According to r2SCAN meta-GGA, NbRu6Al5 (space group Immm, no. 71) has an avg. Bader charge (Nb) of 1.37 e, an avg. Bader charge (Ru) of -1.89 e and an avg. Bader charge (Al) of 2.00 e.
According to r2SCAN+U, CaLaFeO4 (space group I4mm, no. 107) has a mean atomic volume of 13.1 Å^3/atom.